Simulation summary

formula & case & functional & remark & result \\
\hline
H–Si(100)(2×1) with one Si–H bond per dimer atom & N atom (in FN; bonded to F, and to 2 Si of the surface) of reacted NF3 (split into FN (on Si) and 2 × F (on Si)), adsorbed at a surface density of 0.85 × 10¹⁴ per cm² & PBEsol ΔSCF on r2SCAN+rVV10 geometries & other products may be lower; less sure, as electrons probably drifted into a level that the hole pulls down & core-level N 1s binding energy (from the vacuum level of the adsorbate-free surface, calibrated to one measured line) 403.79 eV \\
α-SiO2(0001) (quartz) with 9.7 geminal Si–OH groups per nm² & N atom (in C12H31N4W; bonded to C and W; N-C 1.45 Å, N-W 1.76 Å) of reacted W(NtBu)2(NMe2)2 (turned into C12H31N4W (with H from the slab, on O)), adsorbed at a surface density of 0.70 × 10¹⁴ per cm² & PBEsol ΔSCF on r2SCAN+rVV10 geometries & its lab check passed, but had no case like this; other products may be lower & core-level N 1s binding energy (from the vacuum level of the adsorbate-free surface, calibrated to one measured line) 402.81 eV \\
clean AlN(10-10) slab & surface N atom (bonded to H and 3 Al; level with the adsorbate-free surface's top heavy atom) beside reacted HCl (split into Cl (on Al) and H (on N)), adsorbed at a surface density of 1.08 × 10¹⁴ per cm² & HSE06 ΔSCF on r2SCAN+rVV10 geometries & its lab check passed, but had no case like this; other products may be lower & core-level N 1s binding energy (from the vacuum level of the adsorbate-free surface, calibrated to one measured line) 402.25 eV; core-level N 1s binding-energy shift (relative to the substrate's own line) 1.13 eV \\
bare monoclinic HfO2(-111) & N atom (bonded to 2 H and N, and to Hf of the surface; donating an H bond to O) of intact adsorbed N2H4, coverage 0.76 per nm² & r2SCAN ΔSCF on r2SCAN+rVV10 geometries & its lab check passed, but had no case like this & core-level N 1s binding energy (from the vacuum level of the adsorbate-free surface, calibrated to one measured line) 406.53 eV \\
amorphous Si3N4 slab terminated by NH2 (4.3 nm⁻²) and NH (4.3 nm⁻²) & surface N atom (bonded to 3 Si, and to Hf of the adsorbate; 1.5 Å below the adsorbate-free surface's top heavy atom) beside intact adsorbed HfCl4, adsorbed at a surface density of 0.86 × 10¹⁴ per cm² & HSE06 ΔSCF on r2SCAN+rVV10 geometries & its lab check passed, but had no case like this; one small patch, and a learned potential made the glass; the surface is metastable, as it has a lower form & core-level N 1s binding energy (from the vacuum level of the adsorbate-free surface, calibrated to one measured line) 402.11 eV; core-level N 1s binding-energy shift (relative to the substrate's own line) 1.04 eV \\
bare (110)-oriented tungsten surface & N atom (in C8H24N4Ta; bonded to 2 C and Ta, and to W of the surface; one of 3 alike) of reacted Ta(NMe2)5 (split into C8H24N4Ta (on W) and C2H6N (on W)), adsorbed at a surface density of 0.88 × 10¹⁴ per cm² & RPBE ΔSCF on r2SCAN+rVV10 geometries & its lab check passed, but had no case like this; other products may be lower & core-level N 1s binding energy (from the Fermi level, calibrated to one measured line) 398.61 eV \\
bare CoSi2(111), ending in a Si-Co-Si trilayer & N atom (in C6H18N3Si; bonded to 2 C and Si) of reacted SiH(NMe2)3 (split into C6H18N3Si (on Co and Si) and H (on Co)), coverage 0.91 per nm² & r2SCAN ΔSCF on r2SCAN+rVV10 geometries & its lab check passed, but had no case like this; other products may be lower; the hole is probably overscreened in this small cell & core-level N 1s binding energy (from the Fermi level, calibrated to one measured line) 398.95 eV \\
gaseous methylhydrazine (MeNHNH2) & N atom (bonded to 2 H and N), gas phase, single molecule & RPBE ΔSCF on r2SCAN+rVV10 geometries & - & core-level N 1s binding energy (from the vacuum level, calibrated to one measured line) 405.64 eV; core-level N 1s binding-energy shift (relative to N bonded to 3 H in gaseous NH3) 0.12 eV \\
pristine C54 TiSi2(001) & N atom (bonded to 2 Si and 2 Ti of the surface) of reacted NO (split into N (on Si and Ti) and O (on Si and Ti)), adsorbed at a surface density of 0.64 × 10¹⁴ per cm² & r2SCAN ΔSCF on r2SCAN+rVV10 geometries & its lab check passed, but had no case like this; the thin slab distorts; the surface is metastable, as it has a lower form; other products may be lower & core-level N 1s binding energy (from the Fermi level, calibrated to one measured line) 396.80 eV \\
SiO2 on Si(001) & added N atom (bonded to 3 Si at 1.79 to 1.85 Å; 1.2 Å into the Si from the interface) at a Si dangling bond (backed by three Si, a model of the Pb1 centre) with N in place of the Si (charge 0; 1.2 Å into the Si from the interface) in a stack & PBEsol ΔSCF on HSE06 geometries & atoms' shifts narrowly missed their lab check; one small model of the interface & core-level N 1s binding energy (from the valence band maximum of Si, calibrated to one measured line) 397.75 eV \\
bare (110)-oriented molybdenum surface & N atom (bonded to 2 C and Ti) of intact adsorbed Ti(NMe2)4, adsorbed at a surface density of 0.89 × 10¹⁴ per cm² & PBEsol ΔSCF on r2SCAN+rVV10 geometries & its lab check passed, but had no case like this; the hole is probably overscreened in this small cell; a charge-transfer final state, so the main line may lie higher & core-level N 1s binding energy (from the Fermi level, calibrated to one measured line) 398.16 eV \\
clean (0001)-oriented α-Al2O3 surface & N atom (in C3H8N; bonded to 2 C, and to Al of the surface) of the adsorbed product of the step Hf(NEtMe)4 → Hf(NEtMe)3* + NEtMe*, adsorbed at a surface density of 0.73 × 10¹⁴ per cm² & HSE06 ΔSCF on r2SCAN+rVV10 geometries & its lab check passed, but had no case like this; the product may have lower forms & core-level N 1s binding energy (from the vacuum level of the adsorbate-free surface, calibrated to one measured line) 401.41 eV \\
bare (0001)-oriented ruthenium surface & N atom (in C2H6N; bonded to 2 C, and to 2 Ru of the surface) of reacted Sn(NMe2)4 (split into C6H18N3Sn (on Ru) and C2H6N (on Ru)), adsorbed at a surface density of 0.99 × 10¹⁴ per cm² & r2SCAN ΔSCF on r2SCAN+rVV10 geometries & its lab check passed, but had no case like this; other products may be lower & core-level N 1s binding energy (from the Fermi level, calibrated to one measured line) 398.42 eV \\
orthorhombic Hf0.5Zr0.5O2 capacitor with TiN(111) electrodes and an excess of 5.6 oxygen atoms per nm² & N atom (bonded to 5 Ti at 2.00 to 2.15 Å; 2.1 Å from the defect's centre; 1.1 Å into the electrode from the electrode's outer plane that the polarization points towards) (the lower in binding energy of 2 such) at a Ti vacancy (in the electrode's outer plane that the polarization points towards) in a stack & PBEsol ΔSCF on r2SCAN geometries & atoms' shifts narrowly missed their lab check; one small model of the interface; the oxide has a head-to-head domain wall & core-level N 1s binding energy (from the Fermi level, calibrated to one measured line) 397.15 eV; core-level N 1s binding-energy shift (relative to the mean line inside the electrode without the defect) -0.09 eV; initial-state part of the N 1s shift (relative to the mean line inside the electrode without the defect) -0.13 eV; final-state (screening) part of the N 1s shift (relative to the mean line inside the electrode without the defect) 0.04 eV \\
bare amorphous InGaZnO4 & N atom (bonded to 2 C and Hf) of intact adsorbed HfCp(NMe2)3, coverage 0.86 per nm² & PBEsol ΔSCF on r2SCAN+rVV10 geometries & its lab check passed, but had no case like this; one small patch, and a learned potential made the glass & core-level N 1s binding energy (from the vacuum level of the adsorbate-free surface, calibrated to one measured line) 403.41 eV \\
nitrided SiO2 on 4H-SiC(11-20) & N atom (bonded to 3 Si at 1.76 to 1.78 Å; 1.8 Å from the defect's centre; 0.9 Å into the 4H-SiC from the interface) at a Si dangling bond (backed by two C and one N) (charge 0; spin moment 1 μB; 0.7 Å into the 4H-SiC from the interface) in a stack & r2SCAN ΔSCF on HSE06 geometries & atoms' shifts narrowly missed their lab check; one small model of the interface; the mean of any spin-split line & core-level N 1s binding energy (from the valence band maximum of 4H-SiC, calibrated to one measured line) 396.32 eV \\
TiN(001)/m-HfO2(010)/TiN(001) stack with 3.7 extra O atoms per nm² & added N atom (bonded to 2 Ti at 1.87 to 1.94 Å and 1 Hf at 1.99 Å; 1.7 Å into the monoclinic HfO2(010) from the electrode's outer plane) at interstitial N (1.7 Å into the monoclinic HfO2(010) from the electrode's outer plane) in a stack & LAK ΔSCF on r2SCAN geometries & atoms' shifts narrowly missed their lab check; one small model of the interface; includes a wider rearrangement of the stack & core-level N 1s binding energy (from the Fermi level, calibrated to one measured line) 395.23 eV; core-level N 1s binding-energy shift (relative to the mean line inside the electrode without the defect) -1.87 eV \\
TiN(111) with NH adsorbed at 100% of the lattice positions that the next N atoms would occupy & surface N atom (bonded to H and 3 Ti, and to Ti of the adsorbate; 0.1 Å above the adsorbate-free surface's top heavy atom; one of 2 alike) beside the adsorbed product of the step N-H* + TiCl4 → N-TiCl3* + HCl, adsorbed at a surface density of 1.08 × 10¹⁴ per cm² & r2SCAN ΔSCF on r2SCAN+rVV10 geometries & its lab check passed, but had no case like this; an idealized termination; the product may have lower forms & core-level N 1s binding energy (from the Fermi level, calibrated to one measured line) 396.92 eV; core-level N 1s binding-energy shift (relative to the substrate's own line) -0.30 eV; initial-state part of the N 1s shift (relative to the substrate's own line) -0.74 eV; final-state (screening) part of the N 1s shift (relative to the substrate's own line) 0.44 eV \\
bare (111)-oriented copper surface & N atom (bonded to 3 Cu of the surface) of adsorbed atomic N, adsorbed at a surface density of 1.14 × 10¹⁴ per cm² & r2SCAN ΔSCF on r2SCAN+rVV10 geometries & - & core-level N 1s binding energy (from the Fermi level, calibrated to one measured line) 395.61 eV \\
bare, distorted (100) surface of cubic TaN & surface N atom (bonded to 4 Ta, and to Al of the adsorbate; 0.3 Å above the adsorbate-free surface's top heavy atom) beside intact adsorbed AlCl3, adsorbed at a surface density of 0.65 × 10¹⁴ per cm² & RPBE ΔSCF on r2SCAN+rVV10 geometries & its lab check passed, but had no case like this; the thin slab distorts; the surface is metastable, as it has a lower form; the slab is probably too thin, so it may be 0.4 eV off & core-level N 1s binding energy (from the Fermi level, calibrated to one measured line) 397.76 eV; core-level N 1s binding-energy shift (relative to the substrate's own line) -0.69 eV \\
gaseous tert-butylamine (tBuNH2) & N atom (bonded to 2 H and C), gas phase, single molecule & r2SCAN ΔSCF on r2SCAN+rVV10 geometries & - & core-level N 1s binding energy (from the vacuum level, calibrated to one measured line) 404.53 eV; core-level N 1s binding-energy shift (relative to N bonded to 3 H in gaseous NH3) -0.99 eV; initial-state part of the N 1s shift (relative to N bonded to 3 H in gaseous NH3) -0.08 eV; final-state (screening) part of the N 1s shift (relative to N bonded to 3 H in gaseous NH3) -0.91 eV \\